r2SCAN ΔSCF predicts that an In atom (with a share of the trapped electrons; neighbours O at 2.23, 2.37, 2.50 and 2.50 Å; nearest metal Zn at 2.98 Å; 2.7 Å from the defect) at interstitial H (charge -1; as a hydroxyl; nearest metals Zn at 2.5 Å, In at 2.7 Å, Ga at 2.8 Å, In at 2.8 Å and In at 3.0 Å) in amorphous indium gallium zinc oxide with an atomic ratio of In:Ga:Zn = 1:3:2 (remark: not checked against measurements; a learned potential made the glass; metals trap two of the electrons, and in HSE06 such forms are almost never as stable as charge +1; includes a lasting rearrangement of the glass; without the cell's charged background, about 0.2 eV higher per unit of positive charge) has a core-level In 3d binding-energy shift (relative to its element's mean in the defect-free film) of -0.29 eV.
rev-vdW-DF2 gives CpH adsorbed on bare Ir(111) (molecular adsorption, coverage 0.98 nm⁻²) (remark: the same calculation in r2SCAN+rVV10 missed its lab check) an adsorption energy (negative if bound) of -2.28 eV.
rev-vdW-DF2 gives the reaction C2H4* → CH2CH* + H* on Si-terminated CoSi2(111) (remark: not checked against measurements) a reaction energy (each species adsorbed separately) of -0.22 eV.
ωB97M-V//ωB97X-D3(BJ) predicts that gas-phase cleavage of the parent ion CaCl2⁺ into the fragment ion CaCl⁺ and atomic Cl (remark: not checked against measurements) has a dissociation energy at 0 K of 1.19 eV.